DFT results

Within transition-state theory on r2SCAN+rVV10, the reaction RuO4 → RuO3* + O* at a full inhibitor layer of methanethiol (bound by MeSH → CH3S* + ½ H2; 6.1 per nm²), less one molecule per cell, on bare Cu(111) (1.48 nm² cell, gas at 10 Pa) (remark: not checked against measurements; an unconfirmed saddle; the inhibitors move aside, over an unknown barrier; with estimated vibrations) is found to have an Arrhenius activation energy at 250 °C, relative to the adsorbed state of 0.71 eV, a log₁₀ of the Arrhenius prefactor for the surface reaction starting from the adsorbed state, in s⁻¹, at 250 °C of 13.2, a lg(k/s⁻¹) for the reaction starting from the adsorbed state, 250 °C of 6.3, a log10 of the reverse rate constant in s⁻¹ at 250 °C of 11.5 and a log10(r_fwd / s⁻¹) per site at 250 °C, reverse reaction neglected of 4.3.

Within transition-state theory on r2SCAN+rVV10, the reaction C6H9* + H2 → hexyne + H* at a full inhibitor layer of 3-hexyne (bound by hexyne → C6H9* + ½ H2; 3.4 per nm²) on bare W(110) (1.48 nm² cell, gas at 10 Pa) (remark: this method missed its lab check on layers' densities and losses; a barrierless path may exist; a higher saddle may lie on the way; the saddle may be that of another motion) is found to have an Arrhenius activation energy at 250 °C, relative to the adsorbed state of 0.94 eV, a log₁₀ of the Arrhenius prefactor for the surface reaction starting from the adsorbed state, in s⁻¹, at 250 °C of 13.1, a lg(k/s⁻¹) for the reaction starting from the adsorbed state, 250 °C of 4.1, a log10 of the reverse rate constant in s⁻¹ at 250 °C of -1.9 and a log10 of the reaction probability at 250 °C of -24.3.

Within transition-state theory on ωB97M-V//r2SCAN+rVV10, the reaction C5H9O2* + H2 → tBuCOOH + H* at a full inhibitor layer of pivalic acid (bound by tBuCOOH + OH* → C5H9O2* + H2O; 0.7 per nm²) on methylated amorphous SiO2 with 2.8 Si-CH3/nm² and 1.4 OH/nm² (model of SiOCH) (1.45 nm² cell, gas at 10 Pa) (remark: r2SCAN+rVV10 missed its lab check on layers' densities and losses; one patch of a glass that a learned potential made; the slab may have a lower form) is found to have an Arrhenius activation energy at 250 °C, relative to the adsorbed state of 1.96 eV, a lg(k/s⁻¹) for the reaction starting from the adsorbed state, 250 °C of -9.8, a log10 of the reverse rate constant in s⁻¹ at 250 °C of 2.6 and a log10 of the reaction probability at 250 °C of -21.6.

Within transition-state theory on rev-vdW-DF2//r2SCAN+rVV10, the reaction Ru(EtCp)2 → C14H17Ru* + H* (by C-H scission; Ru(EtCp)2 = bis(ethylcyclopentadienyl)ruthenium) at a full inhibitor layer of methoxytrimethylsilane (bound by SiMe3(OMe) → SiC4H11O* + ½ H2; 2.5 per nm²), less one molecule per cell, on clean Ru(0001) surface (1.57 nm² cell, gas at 10 Pa) (remark: not checked against measurements; a higher saddle may lie on the way; with estimated vibrations) is found to have an Arrhenius activation energy at 250 °C, relative to the adsorbed state of 0.55 eV, a lg(k/s⁻¹) for the reaction starting from the adsorbed state, 250 °C of 7.6, a log10 of the reverse rate constant in s⁻¹ at 250 °C of 6.4 and a log10 of the reaction probability at 250 °C of -4.2.

Within transition-state theory on rev-vdW-DF2//r2SCAN+rVV10, the reaction SiMe3(NMe2) → C5H14NSi* + H* (by C-H scission, on the surface's metal atoms; SiMe3(NMe2) = (dimethylamino)trimethylsilane) on Mo(110) surface covered by half a monolayer of oxygen on triply coordinated sites in a (2×1) pattern (1.12 nm² cell, gas at 10 Pa) (remark: this method missed its lab check on sticking probabilities) is found to have an Arrhenius activation energy at 250 °C, relative to the adsorbed state of 0.21 eV, a lg(k/s⁻¹) for the reaction starting from the adsorbed state, 250 °C of 12.7, a log10 of the reverse rate constant in s⁻¹ at 250 °C of 12.5 and a log10 of the reaction probability at 250 °C of -0.7.

Within transition-state theory on rev-vdW-DF2//r2SCAN+rVV10, the reaction OH* + PhPO3H2 → C6H6O3P* + H2O (with further changes of bonds; PhPO3H2 = phenylphosphonic acid) on OH-terminated amorphous HfO2 (6.7 OH nm⁻²) (1.19 nm² cell, gas at 10 Pa) (remark: this method missed its lab check on sticking probabilities; one patch of a glass that a learned potential made; with estimated vibrations) is found to have an Arrhenius activation energy at 250 °C, relative to the adsorbed state of 0.10 eV, a lg(k/s⁻¹) for the reaction starting from the adsorbed state, 250 °C of 11.4 and a log10 of the reaction probability at 250 °C of 0.0.

The reaction [C2H3O2]* + Mo(cht)(CO)3 → [C2H3O2]Mo(cht)(CO)2* + CO (Mo(cht)(CO)3 = tricarbonyl(cycloheptatriene)molybdenum) at a full inhibitor layer of acetic acid (bound by AcOH + OH* → C2H3O2* + H2O; 5.4 per nm²), less one molecule per cell, on OH-terminated amorphous Al2O3 (7.2 OH nm⁻²) (1.11 nm² cell, gas at 10 Pa) was studied in transition-state theory on optB88-vdW//r2SCAN+rVV10 (remark: not checked against measurements; from a constrained structure, not a true saddle; one patch of a glass that a learned potential made; the reference layer relaxed to a lower form; the slab has a lower form; with estimated vibrations), where its Arrhenius activation energy at 250 °C, relative to the adsorbed state equals 1.77 eV, its lg(k/s⁻¹) for the reaction starting from the adsorbed state, 250 °C equals -5.2, its log10 of the reverse rate constant in s⁻¹ at 250 °C equals 6.0 and its log10 of the reaction probability at 250 °C equals -14.0.

The reaction [C5H9O2]* + Ru(tmm)(CO)3 → [C5H9O2]Ru(tmm)(CO)2* + CO (Ru(tmm)(CO)3 = tricarbonyl(trimethylenemethane)ruthenium) at a full inhibitor layer of pivalic acid (bound by tBuCOOH + NH2* → C5H9O2* + NH3; 3.4 per nm²), less one molecule per cell, on amorphous Si3N4 film surface with NH2 and NH site densities of 4.3 and 4.3 nm⁻², respectively (1.16 nm² cell, gas at 10 Pa) was studied in transition-state theory on HSE06-D3(BJ)//r2SCAN+rVV10 (remark: not checked against measurements; its edge-sharing tetrahedra may be unusually reactive; one patch of a glass that a learned potential made; the slab has a lower form; with estimated vibrations), where its Arrhenius activation energy at 250 °C, relative to the adsorbed state equals 1.88 eV, its lg(k/s⁻¹) for the reaction starting from the adsorbed state, 250 °C equals -4.6, its log10 of the reverse rate constant in s⁻¹ at 250 °C equals 9.9 and its log10 of the reaction probability at 250 °C equals -16.3.